{"compound": "Ni4P4Sc3", "space_group": "No. 12", "system": "neutral vacancy on the phosphorus sublattice (9-fold site), 33-site supercell", "method": "LDA", "density of states within about 0.4 eV of the Fermi level [states/eV per atom]": 0.462}
{"compound": "GaIrZr4", "space_group": "No. 97", "system": "neutral vacancy on the gallium sublattice, 24-site supercell", "method": "rev-vdW-DF2", "density of states within about 0.4 eV of the Fermi level [states/eV per atom]": 1.128}
{"compound": "CuNb2Ti", "space_group": "No. 99", "system": "neutral hydrogen in an interstitial position, 32-site supercell", "method": "r2SCAN", "density of states within about 0.4 eV of the Fermi level [states/eV per atom]": 0.944}
{"compound": "NbRu6Ta2Ti3", "space_group": "No. 99", "method": "TM", "density of states within about 0.4 eV of the Fermi level [states/eV per atom]": 1.022}